[RPBE on r2SCAN geometries] CTa (Fm-3m), vacancy-assisted Ir migration, substitutional on the C site, paired with V_C (remark: the same calculation in r2SCAN missed its lab check): activation energy of diffusion at a fixed vacancy concentration = 2.66 eV
[r2SCAN] AlCTi2 (P6_3/mmc), vacancy-assisted Ga migration, substitutional on the Al site, paired with V_Al (remark: this method missed its lab check): activation energy of diffusion at a fixed vacancy concentration = 0.80 eV
[RPBE on r2SCAN geometries] AlN2Ti (I4_1/amd), vacancy-assisted In migration, ordered alloy, substitutional on the N site, paired with a N vacancy (remark: the same calculation in r2SCAN missed its lab check; an upper bound): activation energy of diffusion at a fixed vacancy concentration = 1.62 eV
[optB86b-vdW on r2SCAN geometries] AlSc (Pm-3m), vacancy-assisted Au migration, substitutional on the Sc site, paired with V_Sc (remark: the same calculation in r2SCAN missed its lab check; the whole cell distorts, so it may depend on the cell's size; an upper bound): activation energy of diffusion at a fixed vacancy concentration = 1.06 eV
[optB86b-vdW on r2SCAN geometries] AlRh (Pm-3m), vacancy-assisted In migration, substitutional on the Al site, paired with V_Al (remark: the same calculation in r2SCAN missed its lab check): activation energy of diffusion at a fixed vacancy concentration = 1.87 eV